When the gas-phase reaction Hf(CH3O)3Cp + Si(O)(OSiH3)2 → Hf(OSi(OCH3)(OSiH3)2)(CH3O)2Cp (second reactant: a molecular model of a silanone, which is an Si=O; surface modeled: silica) is calculated with r²SCAN-D4//ωB97X-D3(BJ) (remark: not checked against measurements), the enthalpy of reaction at 298 K is -334.1 kJ mol⁻¹.